solution-phase equilibrium [VO(C₆H₇O₇)(OH)(H₂O)]⁺ ⇄ [VO(C₆H₆O₇)(OH)(H₂O)] + H⁺ (solvent: water), ligand, in any protonation state: citrate by LC-ωPBE-D3(BJ)/SMD//B3LYP-D4 with no outer waters and a literature proton hydration energy (remark: the same calculation in ωB97M-V/SMD missed its lab check; the method's mean absolute error on like measurements is 4.1 log units) -> acid dissociation exponent at 25 °C -4.7
indium gallium zinc oxide (space group P2/m, #10), Al–F complex (Al_Ga–Fᵢ), no cation disorder, net spin moment per supercell 1 μB in charge state 0 and 0 μB in charge state -1 by HISS (remark: this method missed its lab check) -> transition level ε(0/-1) measured from the VBM 1.54 eV, transition level ε(0/-1) measured down from the CBM 2.51 eV
polar orthorhombic hafnium(IV) oxide (space group Pca2₁, #29), In atom occupying a Hf lattice site (InHf), spin state with total moment 1 μB for defect charge -2 and 0 μB for defect charge -3 by HISS (remark: one charge is never the lowest (negative U); the same atoms are lower as another defect; such barriers missed their lab check, and real ones can be far lower) -> classical barrier for electron capture at charge state -2 (configuration-coordinate diagram) 0.08 eV, non-radiative electron-capture barrier by Marcus theory, starting from charge state -2 0.06 eV
amorphous Ga-Zn oxide (Ga:Zn = 2:1), O atom (bonded to 2 Ga and 1 Zn; 3.81 Å from the defect) at interstitial H (charge -1; as a hydroxyl; nearest metals Ga at 2.3 Å, Zn at 2.5 Å, Ga at 2.7 Å, Zn at 2.8 Å and Ga at 2.9 Å) by r²SCAN (remark: not checked against measurements; a learned potential made the glass; metals trap two of the electrons; without the cell's charged background, about 0.2 eV higher per unit of positive charge; with the core hole its sign may differ) -> O 1s BE shift (initial state only) vs. mean O BE of the defect-free film -0.08 eV, O 1s binding energy shift in the initial-state approximation, relative to the same atom without the defect 0.19 eV
Ag/Ti(0001) (single adatom, B step, triangular microfacet) by transition-state theory on PBEsol (remark: the same calculation in r2SCAN+rVV10 missed its lab check on barriers) -> single-path rate of adatom descent at the step via the hopping mechanism at 25 °C 0.19 s⁻¹, single-path rate of adatom descent at the step via the hopping mechanism at 100 °C 65 s⁻¹, single-path rate of adatom descent at the step via the hopping mechanism at 250 °C 50000 s⁻¹, single-path rate of adatom descent at the step via the hopping mechanism at 400 °C 2e+06 s⁻¹
otherwise H-terminated Ge(001)-2×1, band of the antisymmetric B-H stretch of BH2 bonded to two Ge (one mode per cell) at the reacting site after the step B2H6(g) → BH3* + BH3(g) (at the two atoms of one dimer (bare Ge and bare Ge)), cell area 2.6 nm² by GGA-PBEsol (remark: not checked against measurements; the product may have lower forms; rough, from few k-points) -> IIR per cell (in-plane, x + y) 20 km/mol
F segregant at the Σ11 (113)[1-10] STGB in fcc Au, area per solute atom of 0.71 nm² by GGA-PBEsol (remark: only its sign in r2SCAN was checked against measurements) -> solute-induced change in the work of separation per solute atom in the Rice-Wang model, solute staying where cleavage leaves it (negative = embrittling) -0.88 eV
wurtzite ZnO (space group P63mc), K replacing Zn, q = -1, without phonon-carrier scattering, orientational average by PBEsol (partly with r²SCAN force constants) + T-matrix and Boltzmann transport (remark: the same calculation in r2SCAN missed its lab check on dopants that give free carriers; the defect's scattering is probably a little low) -> lattice thermal conductivity κL (300 K, 1e17 defects/cm³) 46.3 W/m-K, κ_lat(300 K) at a defect concentration of 1×10¹⁸ cm⁻³ 45.9 W/m-K, phonon contribution to the thermal conductivity at room temperature with 1 × 10¹⁹ defects per cm³ 42.4 W/m-K, κph (T = 300 K, N_def = 1 × 10²⁰ cm⁻³) 29.7 W/m-K, 300 K lattice thermal conductivity at a defect density of 1E21 cm-3 12.8 W/m-K
diffusion of the Si self-interstitial along the coincidence interface of B20 CoSi(001) with Ta-terminated WC-type TaN(0001), 8:21 lattice match, 0° rotation, strains of -0.5% and -1.5% in TaN by r²SCAN (remark: this method missed its lab check; an idealized interface; a path might leave an antisite behind; the host has moments that may be an artifact; not relaxed in its magnetic state; the defect's lowest form includes an antisite, and might come apart; r2SCAN probably overstates its magnetism; the interface was relaxed in a higher electronic state) -> migration barrier along the easiest direction, referenced to bulk 1.25 eV
elemental silicon, Te-vacancy complex (TeSi–VSi), charge 0, spin 1, about C3v symmetry, nucleus: Si with 4 Si at 2.36 to 2.37 Å, 3.97 Å from the atom with the most spin, mean of 6 alike by HSE06 (remark: the ground state is unsure; the isotropic part lacks core polarization) -> isotropic part of the ²⁹Si hyperfine tensor -11.6 MHz, silicon-29 dipolar hyperfine coupling constant (A∥ − A_iso)/2 -2.11 MHz
cubic Y2O3 (space group Ia-3), Sc on Y's site, charge +1, spin 1/2, on the Y site with 6 O at a mean 2.28 Å, about C1 symmetry, nucleus: O with 4 Y at 2.22 to 2.40 Å, 2.88 Å from the atom with the most spin by HSE06 -> ¹⁷O A-tensor eigenvalue of smallest magnitude 1.42 MHz, intermediate-magnitude principal value of the ¹⁷O hyperfine tensor 1.70 MHz, largest-magnitude principal value of the ¹⁷O hyperfine tensor -41.4 MHz, core contribution to the ¹⁷O Fermi contact term 12.3 MHz
the reaction CO2* → CO* + O* on Si-terminated Mo3Si(110) precovered with 3.0 CO per nm², 1.35 nm² cell by rev-vdW-DF2 (remark: this method missed its lab check on clean surfaces' barriers) -> ETS − EIS, with the adsorbed reactant as initial state 0.49 eV, activation barrier for the back reaction starting from separately adsorbed products 1.57 eV, transition-state energy relative to that on the clean surface, both referenced to the gas phase 0.02 eV
CO-precovered Mo(110) (10.7 CO per nm²) with adsorbed MoOF₄, surface cell area 1.12 nm² by r²SCAN+rVV10//rev-vdW-DF2 (remark: the same calculation in rev-vdW-DF2 missed its lab check on clean surfaces; a ligand has nearly left the adsorbed molecule; it may split as it lands; it binds differently on the clean surface) -> weakening of adsorption relative to the clean surface (positive if weaker) 2.78 eV
monoclinic zirconium(IV) oxide, Al–N complex (AlZr–NO), charge +1, spin 1/2, on the O site with 3 Zr at a mean 2.09 Å, about C1 symmetry, nucleus: Zr with 7 O at 2.01 to 2.36 Å, 3.28 Å from the atom with the most spin by HSE06 (remark: this charge is never the stable one; the isotropic part is numerically unsure by about 3 MHz; the isotropic part lacks core polarization) -> isotropic component of the ⁹¹Zr hyperfine tensor -9.24 MHz
vanadium in place of an zirconium atom in amorphous Ru₅₀Zr₅₀, averaged over sites by PBEsol on r²SCAN geometries (remark: not checked against measurements; a learned potential made the glass; only 1 site gave a value; sites were chosen for an easy hop of the host's atom) -> binding energy with an adjacent zirconium vacancy, positive when binding is favorable -0.21 eV, migration energy for exchange with a neighbouring Zr vacancy 0.45 eV
non-crystalline In-Ga oxide of metal composition In:Ga = 1:1, In atom (bonded to 4 O; to 5 O without the defect; 2.33 Å from the defect) at an O vacancy (charge 0; the missing O was bonded to 3 In and 1 Ga; nearest metals Ga at 1.6 Å, In at 2.1 Å, In at 2.3 Å, In at 2.6 Å and In at 3.2 Å) by LAK on r²SCAN geometries (remark: such values missed their lab check, which had only other elements; a learned potential made the glass) -> indium-115 quadrupolar coupling C_Q 210 MHz
AlMe2(OiPr) adsorbed on bare Al(111), coverage 0.91 per nm², intact by vdW-DF2 -> shortest bond from adsorbate O to surface Al 1.88 Å
amorphous In2O3, O atom (bonded to 3 In; 2.69 Å from the defect) at an O vacancy holding two H (charge +2; as one H on metal and a hydroxyl; the missing O was bonded to 4 In; nearest metals In at 2.0 Å, In at 2.3 Å, In at 2.4 Å, In at 2.9 Å and In at 4.0 Å) by LAK on r²SCAN geometries (remark: such values missed their lab check; a learned potential made the glass) -> ¹⁷O quadrupolar coupling constant C_Q 4.25 MHz
boundary diffusion of the substitutional-Si/Ni-site-vacancy pair along the Σ3 (111) symmetric tilt boundary with [1-10] tilt axis in CsCl-type NiAl by GGA-PBEsol (remark: not checked against measurements; the defect's lowest form includes an antisite, and might come apart) -> ΔE_seg (reference: same defect in bulk NiAl, negative = segregation favored) -1.26 eV
vapor-phase protonolysis of Rh(Me-amd)(CO)₂ with HBr, releasing N,N'-dimethylacetamidine (HMe-amd) and leaving RhBr(CO)₂, HMe-amd: N,N'-dimethylacetamidine, Me-amd: N,N'-dimethylacetamidinate by ωB97X-D3(BJ) -> entropy of reaction at 298 K and 1 bar 48.4 J/(mol K), ΣZPE(products) − ΣZPE(reactants) 12.6 kJ mol⁻¹
hafnium zirconate (space group Pc, #7), Sr–Ti complex (SrHf–TiHf), polar orthorhombic phase, Hf and Zr in alternate (001) planes, charge -1, spin 1/2, about C1 symmetry, nucleus: Hf with 7 O at 2.04 to 2.27 Å, 3.14 Å from the atom with the most spin by r²SCAN on HSE06 geometries (remark: this charge is never the stable one) -> spin-up minus spin-down electron count in the atom's Voronoi cell -0.004 electrons
wurtzite Al₀.₆₇Sc₀.₃₃N with Hf on 4.17% of the cation sites and C on 4.17% of the anion sites, stress-free, single Al₃₀Sc₁₆Hf₂C₂N₄₆ special quasirandom structure, collective polarization reversal through the hexagonal-BN-like intermediate by GGA-PBEsol (remark: not checked against measurements) -> switching barrier Eb 45.4 meV per formula unit, ΔE between final and initial polarization states, E_final − E_initial, with dopants kept on their original sites 7.3 meV per formula unit, half of the polarisation reversal 2P_s along the c-axis 98.2 μC/cm2
GaAl7N8 (space group Cm), Nb on Ga's site, an ordered alloy by HSE06 -> zero-phonon transition energy for hole capture by the q = +1 defect 2.71 eV, Franck–Condon shift for hole capture at charge +1 0.79 eV, mean phonon energy of the q → q + 1 hole-capture transition with q = +1 87 meV, lower-bound Huang-Rhys factor for capture of a hole by the defect with charge +1 9.0, classical hole capture barrier from the configuration coordinate diagram (initial charge +1) 1.18 eV, luminescence peak if a centre of charge +1 captures a hole radiatively 1.93 eV
SiO₂(101) (α-cristobalite, 4.9 single silanols/nm²), band of the O-H stretch of hydrogen-bonded OH bonded to Si (the highest in wavenumber of 4 such; one mode per cell) at the reacting site before the step Si-O-H* + HfCl4 → Si-O-HfCl3* + HCl (earlier: SiCl4 binds at O-H and loses Cl as HCl, then H2O replaces the grafted group's Cl with OH, releasing HCl (three times)), cell area 1.6 nm² by r²SCAN+rVV10 (remark: not checked against measurements) -> IR intensity per cell with the field normal to the surface 130 km/mol
non-crystalline In-Zn oxide of metal composition In:Zn = 1:2, O atom (neighbours Zn at 1.99 Å (which has 4 O), Zn at 2.01 Å (4 O), Zn at 2.05 Å (4 O), In at 2.17 Å (5 O); 2.59 Å from the defect) at an O vacancy (charge +2; the missing O was bonded to 1 In and 3 Zn; nearest metals Zn at 1.9 Å, Zn at 2.3 Å, In at 2.3 Å, Zn at 2.6 Å and Zn at 2.9 Å) by LAK ΔSCF on r²SCAN geometries (remark: not checked against measurements; a learned potential made the glass; without the cell's charged background, about 0.2 eV higher per unit of positive charge) -> O 1s core-level shift (CLS) from the mean O binding energy in the pristine film 0.62 eV
initially bare Si₀.₅Ge₀.₅(100)-p(2×2) with buckled dimers after adsorption of 6.5 H per nm², 1.23 nm² surface cell by r²SCAN+rVV10 (remark: one random arrangement of the alloy) -> mean net atomic charge (Bader) of added H with 1 Ge neighbors -0.30 e, average H-Ge distance for added H with 1 bonded Ge neighbors 1.537 Å
perovskite SrZrO₃ supercell of 8 formula units with 1 Zr vacancy and 2 O vacancies, stress-free P1 cell, most stable ordering found, pseudocubic frame with a ≤ b ≤ c, single-domain state at 0 K, strain held fixed by LDA (remark: the same calculation in r2SCAN+rVV10 missed its lab check; the perovskite cell is partly reconstructed) -> average static dielectric constant 19.7, static dielectric constant ε0 in the a direction 16.5, static permittivity εb 20.5, static relative permittivity along the c axis 22.2
gallium monoarsenide, C–S complex (CAs–SAs), charge 0, Cs symmetry, local vibrational mode: the 3rd highest of 3, mainly a stretch of Ga-C by PBEsol at r²SCAN's lattice -> harmonic frequency calculated in the 64-atom host supercell with one k-point 531 cm⁻¹
reaction AlH3(N(CH3)3)* → AlH3* + N(CH3)3* on Al/Sc-terminated Al3Sc(111) precovered with 2.5 (MeCp) per nm², surface cell area 2.03 nm² by optB88-vdW//rev-vdW-DF2 (remark: the same calculation in rev-vdW-DF2 missed its lab check on clean surfaces' barriers; the surface itself rearranges; the layer rearranges into a higher form than its reference, and a lower one may exist; may include a further rebuilding of the surface) -> Ea,app (from the gas-phase reactant) -0.43 eV
the reaction SiH2Cl2* → SiH2Cl* + Cl* on Ni/Si-terminated NiSi(111) precovered with 2.6 PF3 per nm², 1.16 nm² cell by rev-vdW-DF2 (remark: this method missed its lab check on clean surfaces' barriers; the saddle is mainly another motion than the bond's breaking; the clean surface's value is doubtful) -> transition-state energy relative to that on the clean surface, both referenced to the gas phase 0.32 eV
single Ge adatom on θ-TaN(0001) carrying a complete NH layer on the next N sites by transition-state theory on RPBE with rev-vdW-DF2's prefactor (remark: the same calculation in r2SCAN+rVV10 missed its lab check on barriers; an idealized termination) -> k_hop per path along the easiest direction (T = 25 °C) 130000 s⁻¹, k_hop per path along the easiest direction (T = 100 °C) 4.1e+06 s⁻¹, k_hop per path along the easiest direction (T = 250 °C) 2.2e+08 s⁻¹, k_hop per path along the easiest direction (T = 400 °C) 2e+09 s⁻¹
β-gallium sesquioxide (space group C2/m, #12), Be–Fe complex (BeGa–FeGa), most stable configuration of each charge state by HSE06 (remark: the supercell may bias an open shell's anisotropy; not checked against measurements) -> Fermi level above EV at which the stable charge state changes between 0 and -1, for a hydrostatic volume change of -1.5% 1.318 eV, Fermi level above EV at which the stable charge state changes between 0 and -1, for a hydrostatic volume change of +1.5% 1.293 eV, (0/-1) charge transition level above the VBM at -2% biaxial strain in the (001) plane 1.528 eV, (0/-1) charge transition level above the VBM at +2% biaxial strain in the (001) plane 0.989 eV, CTL (0/-1) referenced to the valence band edge at -1% strain, uniaxial loading along [100] 1.331 eV, CTL (0/-1) referenced to the valence band edge at +1% strain, uniaxial loading along [100] 1.280 eV